Simulation summary

DFT-HSE06 gives an In vacancy near the interface of Al2O3 on As-terminated In0.5Ga0.5As(001) (8.4 Å into the In0.5Ga0.5As from interface 2, the lower As-terminated (001) face of In0.5Ga0.5As against Al2O3, at a site bonded to 4 As) (remark: one site in one model; shallow levels aren't counted; the defect moves or rebonds away from this site) a stable charge with the Fermi level at the VBM of In0.5Ga0.5As of 3 e and a stable charge with the Fermi level at the CBM of In0.5Ga0.5As of -2 e.